When wurtzite GaN with Be on 8.33% of the cation sites and Hf on 8.33% of the cation sites (stress-free, one quasi-random Ga40Be4Hf4N48 cell) is calculated with LDA (remark: not checked against measurements), the electromechanical coupling coefficient k_t² is 2.6 %.
We ran BEEF-vdW on rescaled rev-vdW-DF2 geometries on migration of atomic oxygen out toward the stepped (211) face of iridium (the most weakly bound atom of an adsorbed layer of 15.1 O atoms/nm² (11 per cell), with the others left on the surface, from its most stable site 2.15 to 4.3 Å deep to that up to 2.15 Å deep) (remark: not checked against measurements) and found that its overall activation barrier Ea (not ZPE-corrected) is 1.57 eV.
When an O_3≡Si• defect near the SiO2/Si(001) interface (model 3) (3.6 Å into the amorphous SiO2 from interface 2, total charge 0, reaction: Si• + H2S → Si-SH + H) is calculated with RPBE (remark: one path at one site in one model; not checked against measurements), the EFS − EIS is 0.27 eV.
When a Ga atom (with a share of the trapped electrons; neighbours O at 1.87 and 1.92 Å; H at 1.69 Å; nearest metal Ga at 2.47 Å; 1.69 Å from the defect) at an O vacancy with one H 2.8 Å away (charge -1; as H on metal; the missing O was bonded to 3 Ga; the metals nearest to the vacant site are Ga at 1.5 Å, Ga at 1.7 Å, Ga at 2.2 Å, Ga at 3.2 Å and Ga at 3.3 Å) in amorphous In-Ga oxide (In:Ga = 1:5) is calculated with HSE06 ΔSCF on r2SCAN geometries (remark: not checked against measurements; a learned potential made the glass; metals trap two of the electrons, and in HSE06 such forms are almost never as stable as charge +1; without the cell's charged background, about 0.2 eV higher per unit of positive charge), the XPS chemical shift ΔEb of the Ga 2p level relative to its mean in the defect-free film is -0.48 eV.
When the decomposition of HCOOH* into CHOH* and O* over Ru(0001) with MeCp preadsorbed at 1.9 × 10¹⁴ cm⁻² (1.59 nm² cell) is calculated with harmonic transition-state theory on r2SCAN+rVV10//rev-vdW-DF2 (remark: the same calculation in rev-vdW-DF2 missed its lab check on clean surfaces' barriers), the log10 of the forward rate coefficient in s⁻¹ at 200 °C is 4.7, the log10 of the forward rate coefficient in s⁻¹ at 300 °C is 6.0 and the log10 of the forward rate coefficient in s⁻¹ at 400 °C is 6.9.
We ran harmonic transition-state theory on r2SCAN+rVV10//rev-vdW-DF2 on the reaction of Ru(CH3CH(CH2)CH3)F4* with H* to form RuF4* and CH3CH(CH3)CH3* on Al/Ru-terminated RuAl(110) (remark: the same calculation in rev-vdW-DF2 missed its lab check on barriers; a much lower path may exist; the slab's lower magnetic state isn't used) and found that its log₁₀(k1/s⁻¹), forward step, per site with θ = 1 for each adsorbed reactant, T = 200 °C is -3.6, its log₁₀(k1/s⁻¹), forward step, per site with θ = 1 for each adsorbed reactant, T = 300 °C is -0.7 and its log₁₀(k1/s⁻¹), forward step, per site with θ = 1 for each adsorbed reactant, T = 400 °C is 1.3.
We ran TASK on P substituting for Si near the interface of nitrided SiO2 with 4H-SiC(11-20) (2.2 Å into the 4H-SiC from interface 1) (remark: one site in one model; shallow levels aren't counted) and found that its lowest-energy charge state throughout the 4H-SiC gap is 1 e.
We ran one-shot HSE06 on r2SCAN+rVV10 orbitals and geometries on an isolated slab with 6 metal-atom layers built from bulk non-polar Pbcn Hf0.5Zr0.5O2 in the (100) orientation (indexed on a 4.9 × 5.7 × 5.2 Å cell, Hf and Zr in alternate planes, with 2 H2O taken up on each face per 30 Å² cell) (remark: the same calculation in r2SCAN+rVV10 missed its lab check; the bare film is only metastable) and found that its reaction energy per H2O taken up by the bare film (negative if exothermic) is -1.738 eV.